tetragonal BaO3Ti (No. 99), Sr incorporated on the Ba sublattice, 1 of 8 replaced by r2SCAN -> a-axis length 3.965 Å, lattice constant c 4.085 Å, average nearest-neighbor distance at the 12-coordinate dopant site 2.803 Å, relative change in volume per atom -1.051 %
tetragonal ordered Ta0.5Nb0.5Mo (No. 123), Zr incorporated on the Ta sublattice, 1 of 8 replaced by SevenNet-l3i5 (machine-learned potential) -> substitution energy E_sub 0.4 eV
tetragonal Al5PdY (No. 123), Zn incorporated on the Pd sublattice, 1 of 4 replaced by PET-OMAD-S (machine-learned potential) -> substitution energy E_sub 2.5 eV
tetragonal ordered Hf0.5Zr2.5Ru2 (No. 123) by r2SCAN+SOC (remark: doubtful: it includes the strain energy of another functional's geometry) -> formation energy per atom -0.6 eV/atom
hexagonal Al3NiY3Zn2 (No. 189) by SevenNet-0 (machine-learned potential) -> polycrystalline shear modulus in the Voigt-Reuss-Hill approximation 22.23 GPa, Young's modulus (Voigt–Reuss–Hill average) 60.84 GPa, c11 110.2 GPa, c12 62.39 GPa, c13 65.74 GPa, c33 89.54 GPa
monoclinic ordered Sn0.5Ge0.5S0.375Se0.625 (No. 6), Sb incorporated on the Se sublattice (site 4 of 5), 1 of 10 replaced by LDA (remark: doubtful) -> total spin magnetic moment of the cell 0.002 μ_B, largest atomic spin magnetic moment 0.000 μ_B
cubic F6LiRb2V (No. 225), Co incorporated on the vanadium sublattice, 1 of 4 replaced by MS-PBEl (remark: doubtful: the average over energy may be far from the value at the Fermi level itself, and can even change the other way) -> density of states within about 0.4 eV of the Fermi energy 0.332 states/eV per atom, spin polarization near the Fermi level 36.39 %
cubic AlCuRhSc (No. 216), Mn incorporated on the Rh sublattice, 1 of 8 replaced by PBEsol -> density of states within about 0.4 eV of the Fermi energy 0.604 states/eV per atom, spin polarization near the Fermi level -7.76 %, total spin magnetic moment of the cell 2.212 μ_B, largest atomic spin magnetic moment 2.077 μ_B